Calculated properties

MgCd2HgTe4 in I-42m, No. 121 by LDA => calculated energy band gap 0.69 eV
MgHg2Cd2S5 in Imm2, No. 44 by HSE06 => calculated energy band gap 1.53 eV